Q: What does DFT-PBEsol give for the Mn_Si substitutional defect at the coincidence interface formed by the Si-terminated (111) surfaces of CoSi2 and zinc-blende SiC (areal solute density 1/1.10 nm⁻², commensurate 9:13 surface cells, θ = 13.9°, ε(SiC) = 1.5%, 1.5%) (remark: not checked against measurements; an idealized interface, with no sites tried inside the SiC)?
A: The lowest segregation energy, referenced to a substitutional site in bulk CoSi2 (negative values favour segregation) is -0.30 eV.